DFT results

formula, symmetry, case, method, out-of-plane strain normal to (0001) [%]
Ti2NBr, #187, -1% (0001) biaxial strain, DFT (PBEsol), 0.419